Calculated properties

| formula | space group | system | functional | near-Fermi-level density of states (DOS, window half-width ≈ 0.4 eV) [states/eV per atom] |
|---|---|---|---|---|
| Sc5Se4S | I4/m | neutral Sc-on-Se antisite, 30-atom cell | LDA | 0.662 |